DFT results

Calculations on monoclinic Pd₇CdSi₄ [Cm, monoclinic] (pair in the far arrangement) with r2SCAN (remark: doubtful: the cells may differ in a second way, such as a distortion that only some of them made, so their differences needn't come from the stated change) yield a lattice parameter along the a axis of 12.69 Å, a unit cell dimension b of 7.087 Å, a lattice parameter c of 11.26 Å and a shortest Cd–Cd distance of 2.853 Å.

With PBE, we obtain for the (010) surface of TiSiO4 [Pmn21] (9.0 Å film) an average nearest-neighbor distance of 1.807 Å, a distance between the top and bottom atomic planes of the slab of 8.517 Å and a shortest interatomic distance d_min of 1.749 Å.

With AM05, we obtain for orthorhombic Ti₄NbZr₂HfSi₈ [Pmm2, orthorhombic] a mean density of states in a window of roughly ±0.4 eV centred on EF of 0.579 states/eV per atom.

Calculations on the (11-20) surface of L11 NiCu [R-3m] (7.5 Å film) with PBEsol yield a mean density of states in a window of roughly ±0.2 eV centred on EF of 1.077 states/eV per atom, a spin polarization ratio near the Fermi energy of -54.51 % and a highest spin moment of any atom of 0.540 Bohr magnetons.

With LDA, we obtain for a two-dimensional structure of trigonal Sn₃GeS₄Se₄ [P3m1, trigonal] (1-layer) an average electron effective mass of 0.37 m0.

With PBEsol, we obtain for monoclinic GaInSb₂ [Cm, monoclinic] a lattice parameter along the a axis of 14.68 Å, a unit cell dimension b of 8.901 Å, a lattice parameter c of 10.65 Å, a mass per unit volume of 5.632 g/cc, an average nearest-neighbor distance of 2.702 Å and a conventional unit-cell parameter β of 133.5 °.

With PBEsol, we obtain for orthorhombic Pt₄GeSi₃ [Pmc2₁, orthorhombic] a mean density of states in a window of roughly ±0.4 eV centred on EF of 0.263 states/eV per atom.

In the lab, bulk Ga2O3 (α, corundum, R-3c) shows a band gap of 5.1 eV. Calculations on the (0001) surface of alpha-Ga2O3 [R-3c] (9.1 Å film) with HSE06@PBE yield a calculated band gap of 4.29 eV.